Simulation summary

## gaseous RuMeCl2⁺, cation of: dichloro(methyl)ruthenium
ωB97M-V//ωB97X-D3(BJ) results
remark: a ground state's spin is unsure
ground-state spin multiplicity (2S + 1): 3